HISS predicts that a carbon substitutional on oxygen complexed with a hydrogen interstitial defect in beta-Ga2O3 (space group C2/m, #12) (O site with 3 Ga ligands, mean bond length 1.91 Å, net spin moment 1 μB when the charge is 0 and 0 μB when it is -1) (remark: one charge is never the lowest (negative U); the host also self-traps holes; such values missed their lab check) has an E_em^vert (h⁺ capture, initial q = -1) of 1.89 eV and a vertical optical ionization energy, hole to the valence band, initial charge state 0 of 4.41 eV.